DFT results

When Ca$_2$AsPS$_6$ [R3] is calculated with rVV10, the mean electron mass is 0.95 electron masses.
We ran r2SCAN meta-GGA on KBiSn$_2$O$_6$ [P4mm] and found that its mean electron mass is 0.28 electron masses.
When Pb$_2$TeCl$_2$ [R$\bar{3}$m] is calculated with optB88-vdW, the mean electron mass is 0.25 electron masses.
When CsAgO$_2$ [C2/c] is calculated with DFT (PBEsol) (remark: doubtful), the mean electron mass is 2.18 electron masses.